SnPd6Ca2 (P-3), neutral interstitial oxygen, supercell size: 27 atoms, reference: pure elements by DFT (r2SCAN) → formation energy E_f -1.53 eV